crystal, symmetry, method, net magnetic moment [μB/atom]
cubic VZr3N4, Pm-3m, LAK, 0.00